DFT results

Calculations on the reaction ZrBr$_4$(gas) + 4 SiH$_3$CH$_3$(gas) ⟶ ZrSi$_2$(solid) + 2 SiBr$_2$(gas) + 4 H$_2$(gas) + 4 CH$_4$(gas) with rev-vdW-DF2 (remark: this method missed its lab check, putting depositions too far uphill) yield an electronic energy change of the reaction, ΔE of 1.68 eV, a reaction free energy ΔG(T = 200 °C, p$_i$ = 1 bar for each gas) of -0.97 eV, a reaction free energy ΔG(T = 300 °C, p$_i$ = 1 bar for each gas) of -1.51 eV and a reaction free energy ΔG(T = 400 °C, p$_i$ = 1 bar for each gas) of -2.06 eV.
With optB88-vdW//rev-vdW-DF2, we obtain for the reaction Pt(CH3)2(cod)(g) + 20 N2O(g) → Pt(s) + 10 CO2(g) + 9 H2(g) + 20 N2(g) (cod: 1,5-cyclooctadiene) (remark: this method missed its lab check, putting depositions too far uphill) an electronic energy change of the reaction, ΔE of -46.10 eV, a reaction free energy ΔG(T = 200 °C, p$_i$ = 1 bar for each gas) of -60.50 eV, a reaction free energy ΔG(T = 300 °C, p$_i$ = 1 bar for each gas) of -62.98 eV and a reaction free energy ΔG(T = 400 °C, p$_i$ = 1 bar for each gas) of -65.51 eV.
With r²SCAN+rVV10//rev-vdW-DF2, we obtain for the reaction Mo(N(CH3)2)4(g) + NH3(g) → MoN(s) + 4 CH3NCH2(g) + 7/2 H2(g) (remark: this method missed its lab check, putting depositions too far uphill) an electronic energy change of the reaction, ΔE of 3.54 eV, a reaction free energy ΔG(T = 200 °C, p$_i$ = 1 bar for each gas) of -1.06 eV, a reaction free energy ΔG(T = 300 °C, p$_i$ = 1 bar for each gas) of -1.82 eV and a reaction free energy ΔG(T = 400 °C, p$_i$ = 1 bar for each gas) of -2.58 eV.
Calculations on the reaction Ir(CH2CHCH2)(CO)3(g) + 17/2 O3(g) → Ir(s) + 3 CO2(g) + 3 CO(g) + 17/2 O2(g) + 5/2 H2O(g) with rev-vdW-DF2 (remark: this method missed its lab check, putting depositions too far uphill) yield an electronic energy change of the reaction, ΔE of -27.27 eV, a reaction free energy ΔG(T = 200 °C, p$_i$ = 1 bar for each gas) of -32.30 eV, a reaction free energy ΔG(T = 300 °C, p$_i$ = 1 bar for each gas) of -33.36 eV and a reaction free energy ΔG(T = 400 °C, p$_i$ = 1 bar for each gas) of -34.38 eV.
With optB88-vdW//rev-vdW-DF2, we obtain for the reaction Ti(N(CH3)2)4(g) + 1/3 Si3H8(g) → TiSi(s) + 4 CH3NCH2(g) + 10/3 H2(g) (remark: this method missed its lab check, putting depositions too far uphill) an electronic energy change of the reaction, ΔE of 5.08 eV, a reaction free energy ΔG(T = 200 °C, p$_i$ = 1 bar for each gas) of 0.56 eV, a reaction free energy ΔG(T = 300 °C, p$_i$ = 1 bar for each gas) of -0.23 eV and a reaction free energy ΔG(T = 400 °C, p$_i$ = 1 bar for each gas) of -1.02 eV.
Calculations on the reaction Cu(hfac)2(g) + 2 AlH3(N(CH3)3)(g) → Cu(s) + 2 AlH2(hfac)(g) + 2 N(CH3)3(g) + H2(g) (hfac: hexafluoroacetylacetonate) with r²SCAN+rVV10//rev-vdW-DF2 (remark: this method missed its lab check, putting depositions too far uphill) yield an electronic energy change of the reaction, ΔE of -2.68 eV, a reaction free energy ΔG(T = 200 °C, p$_i$ = 1 bar for each gas) of -4.19 eV, a reaction free energy ΔG(T = 300 °C, p$_i$ = 1 bar for each gas) of -4.47 eV and a reaction free energy ΔG(T = 400 °C, p$_i$ = 1 bar for each gas) of -4.76 eV.
Calculations on the reaction Al(CH3CH(CH2)CH3)3(g) + Ru(EtCp)2(g) → RuAl(s) + 3 CH3C(CH2)CH3(g) + 14/3 CH3CCH(g) + 7/6 H2(g) with rev-vdW-DF2 (remark: this method missed its lab check, putting depositions too far uphill) yield an electronic energy change of the reaction, ΔE of 9.26 eV, a reaction free energy ΔG(T = 200 °C, p$_i$ = 1 bar for each gas) of 2.83 eV, a reaction free energy ΔG(T = 300 °C, p$_i$ = 1 bar for each gas) of 1.65 eV and a reaction free energy ΔG(T = 400 °C, p$_i$ = 1 bar for each gas) of 0.48 eV.
Calculations on the reaction Rh(acac)(cod)(g) + 1/2 CH3OH(g) → Rh(s) + cod(g) + Hacac(g) + 1/2 HCHO(g) (Hacac: acetylacetone (enol), acac: acetylacetonate, cod: 1,5-cyclooctadiene) with rev-vdW-DF2 (remark: this method missed its lab check, putting depositions too far uphill) yield an electronic energy change of the reaction, ΔE of 0.52 eV, a reaction free energy ΔG(T = 200 °C, p$_i$ = 1 bar for each gas) of -0.50 eV, a reaction free energy ΔG(T = 300 °C, p$_i$ = 1 bar for each gas) of -0.70 eV and a reaction free energy ΔG(T = 400 °C, p$_i$ = 1 bar for each gas) of -0.88 eV.
Calculations on the reaction W(C$_6$H$_6$)$_2$(g) + 6 H$_2$O(g) → W(s) + C$_6$H$_6$(g) + 6 CO(g) + 9 H$_2$(g) with RPBE//rev-vdW-DF2 (remark: this method missed its lab check, putting depositions too far uphill) yield an electronic energy change of the reaction, ΔE of 6.43 eV, a reaction free energy ΔG(T = 200 °C, p$_i$ = 1 bar for each gas) of -1.30 eV, a reaction free energy ΔG(T = 300 °C, p$_i$ = 1 bar for each gas) of -2.51 eV and a reaction free energy ΔG(T = 400 °C, p$_i$ = 1 bar for each gas) of -3.75 eV.
With optB88-vdW//rev-vdW-DF2, we obtain for the reaction Ni(iPr-amd)2(g) + 1/2 [Al(N(CH3)2)3]2(g) → NiAl(s) + 2 CH3CH(CH3)NC(CH3)NC(CH3)CH3(g) + 3/2 HN(CH3)2(g) + 3/2 CH3NCH2(g) + H2(g) (iPr-amd: N,N'-diisopropylacetamidinate) (remark: this method missed its lab check, putting depositions too far uphill) an electronic energy change of the reaction, ΔE of 3.35 eV, a reaction free energy ΔG(T = 200 °C, p$_i$ = 1 bar for each gas) of -0.89 eV, a reaction free energy ΔG(T = 300 °C, p$_i$ = 1 bar for each gas) of -1.67 eV and a reaction free energy ΔG(T = 400 °C, p$_i$ = 1 bar for each gas) of -2.44 eV.
Calculations on the reaction MoCl$_5$(g) + 9/4 Si$_2$H$_6$(g) → MoSi$_2$(s) + 5/2 SiCl$_2$(g) + 27/4 H$_2$(g) with r²SCAN+rVV10//rev-vdW-DF2 (remark: this method missed its lab check, putting depositions too far uphill) yield an electronic energy change of the reaction, ΔE of -1.13 eV, a reaction free energy ΔG(T = 200 °C, p$_i$ = 1 bar for each gas) of -4.73 eV, a reaction free energy ΔG(T = 300 °C, p$_i$ = 1 bar for each gas) of -5.40 eV and a reaction free energy ΔG(T = 400 °C, p$_i$ = 1 bar for each gas) of -6.07 eV.
Calculations on the reaction Co(iPr-amd)2(g) + 6 HCHO(g) → Co(s) + 6 C2H2(g) + 4 HCN(g) + 6 CO(g) + 15 H2(g) (iPr-amd: N,N'-diisopropylacetamidinate) with RPBE//rev-vdW-DF2 (remark: this method missed its lab check, putting depositions too far uphill) yield an electronic energy change of the reaction, ΔE of 23.68 eV, a reaction free energy ΔG(T = 200 °C, p$_i$ = 1 bar for each gas) of 3.60 eV, a reaction free energy ΔG(T = 300 °C, p$_i$ = 1 bar for each gas) of 0.22 eV and a reaction free energy ΔG(T = 400 °C, p$_i$ = 1 bar for each gas) of -3.19 eV.